DFT results

formula  space group  system  functional  remark  result
NiRhP  P-62m  r2SCAN structure  DFT-PBEsol  -  areal ballistic conductance for transport normal to the (0001) plane 0.422 ×10¹⁵ S/m²; areal ballistic conductance for transport normal to the (10-10) plane 0.424 ×10¹⁵ S/m²; areal ballistic conductance for transport normal to the (11-20) plane 0.427 ×10¹⁵ S/m²; areal ballistic conductance for transport normal to the (10-11) plane 0.424 ×10¹⁵ S/m²
L12 NbRh3  -  -  DFT-HSE06  not checked against measurements  areal ballistic conductance for transport normal to the (001) plane 0.715 ×10¹⁵ S/m²; areal ballistic conductance for transport normal to the (110) plane 0.693 ×10¹⁵ S/m²; areal ballistic conductance for transport normal to the (111) plane 0.697 ×10¹⁵ S/m²; ⟨G/A⟩ in the ballistic limit, averaged over all plane normals 0.701 ×10¹⁵ S/m²
ScRh3  Pm-3m  -  LAK  not checked against measurements  areal ballistic conductance for transport normal to the (001) plane 1.00 ×10¹⁵ S/m²; areal ballistic conductance for transport normal to the (110) plane 0.962 ×10¹⁵ S/m²; areal ballistic conductance for transport normal to the (111) plane 0.966 ×10¹⁵ S/m²; ⟨G/A⟩ in the ballistic limit, averaged over all plane normals 0.977 ×10¹⁵ S/m²
Nb5B6  Cmmm  r2SCAN structure, axes a < c < b  r²SCAN + SOC  -  areal ballistic conductance for transport normal to the (001) plane 0.562 ×10¹⁵ S/m²; areal ballistic conductance for transport normal to the (100) plane 0.621 ×10¹⁵ S/m²; areal ballistic conductance for transport normal to the (010) plane 0.575 ×10¹⁵ S/m²; areal ballistic conductance for transport normal to the (110) plane 0.622 ×10¹⁵ S/m²; areal ballistic conductance for transport normal to the (101) plane 0.580 ×10¹⁵ S/m²; areal ballistic conductance for transport normal to the (011) plane 0.562 ×10¹⁵ S/m²